crystal  space group  theory  calculated band gap [eV]
Na4SO5  I4, #79  HSE06  3.66